First-principles data

Ir (Fm-3m), Sc migration by the vacancy mechanism, on Ir's site, paired with a vacancy of Ir by RPBE on r²SCAN geometries (remark: the same calculation in r2SCAN missed its lab check on differences between solutes) → diffusion activation energy at the equilibrium vacancy concentration 3.81 eV, extrinsic diffusion activation energy (fixed vacancy concentration) 2.33 eV
amorphous Ga-Zn oxide (Ga:Zn = 1:2), O atom (of a hydroxyl; neighbours Ga at 1.94 Å (which has 4 O), Zn at 2.04 Å (4 O), Zn at 2.18 Å (2 O); H at 1.005 Å; 1.01 Å from the defect) at interstitial H (charge -1; as a hydroxyl; nearest metals Ga at 2.5 Å, Zn at 2.6 Å, Zn at 2.7 Å, Zn at 2.8 Å and Ga at 2.8 Å) by r2SCAN meta-GGA (remark: not checked against measurements; a learned potential made the glass; metals trap two of the electrons, and in HSE06 such forms are almost never as stable as charge +1; without the cell's charged background, about 0.2 eV higher per unit of positive charge; with the core hole its sign may differ) → initial-state O 1s core-level shift (CLS) from the mean O binding energy in the defect-free film 1.15 eV, initial-state ΔBE(O 1s) vs. the same atom without the defect 1.55 eV